We ran r2SCAN on Ti on Mg's site next to interstitial H in MgO (Fm-3m) (charge +1, atom: Mg with 1 H at 1.92 Å and 6 O at 2.05 to 2.26 Å, 1.9 Å from the defect) and found that its Bader charge of Mg (ground state) is 1.67 e and its change in the Bader charge of Mg (from the perfect crystal) is 0.00 e.
When Mg migration by the vacancy mechanism in Ni3Si (Pm-3m) (on Ni's site, paired with a vacancy of Ni) is calculated with r2SCAN, the Bader charge of Mg (at the transition state) is 1.59 e, the magnetic moment of Mg (at the transition state) is 0 μB, the relaxation volume (at the transition state) is 4.7 Å³, the shortest Mg-Ni distance (at the transition state) is 2.35 Å and the shortest Mg-Si distance (at the transition state) is 2.61 Å.
When the magnesium interstitial in molybdenum phosphide (MoP) (P-6m2) is calculated with r2SCAN, the Bader charge of Mg is 1.54 e, the magnetic moment of Mg is 0 μB, the relaxation volume is 16.9 Å³, the shortest Mg-P distance is 2.17 Å and the shortest Mg-Mo distance is 2.53 Å.
We ran r2SCAN on magnesium at the titanium position next to an oxygen vacancy in rutile titanium dioxide (charge 0, atom: Mg with 5 O at 1.94 to 2.03 Å, part of the defect) and found that its Bader charge of Mg (ground state) is 1.68 e.
We ran r2SCAN on F on O's site next to Mg on Ga's site in β-Ga2O3 (C2/m) (charge 0, on the O site with 3 Ga at 1.84 to 1.94 Å and the Ga site with 6 O at 1.94 to 2.07 Å, atom: Mg with 5 O at 1.97 to 2.11 Å and 1 F at 2.11 Å, part of the defect) and found that its Bader charge of Mg (ground state) is 1.69 e.